Calculated properties

| crystal | symmetry | functional | density of states within about 0.4 eV of the Fermi energy [states/eV per atom] |
|---|---|---|---|
| PbCuSb | P213, No. 198 | LAK | 0.505 |